r2SCAN+rVV10 run on HIO3 (space group P212121), neutral I vacancy, I-rich finished: defect formation enthalpy ΔH_f = 3.2 eV
r2SCAN+rVV10 with HSE06 band edges run on BaPdTe (space group I41md), F on Te's site, in the growth that favours it most finished: defect formation energy E^f for a mid-gap Fermi level = 2.73 eV
r2SCAN run on LaAlGe (space group I41md), neutral Al vacancy, Al-rich finished: unrelaxed E_form = 0.71 eV
r2SCAN run on wurtzite aluminum nitride, titanium replacing aluminum complexed with oxygen replacing nitrogen finished: double donor level (2+/+) above E_v = 2.19 eV, donor level (+/0) above E_v = 3.51 eV, acceptor level (0/-) above E_v = 4.61 eV
HSE06 run on HfO2 (space group Pca21), Ta migration by the interstitial mechanism, polar orthorhombic, charge +2, unpaired electrons: 1 (remark: r2SCAN's barrier changed by +0.33 eV from the smaller supercell to the larger, so it may not be converged in the cell's size) finished: migration energy (E_m) parallel to [0 0 1] = 2.50 eV
r2SCAN run on Mn3B (space group #63), (0 0 1) face, terminated by Mn over Mn finished: electron work function = 4.0 eV
HSE06 run on Lu2MoO6 (space group I-42m), (103) surface, ending in O over O and Lu, from the bulk band edges finished: electron affinity (EA) = 3.5 eV
r2SCAN+rVV10 run on GaGeSb (space group P-3m1), (0001) surface, ending in Ga over Sb finished: electron work function = 4.5 eV